First-principles data

Li2CdSiSe2STe [Cm], +1.6% biaxial strain in the (001) plane by DD-r2SCANH => computed minimum direct energy gap 3.152 eV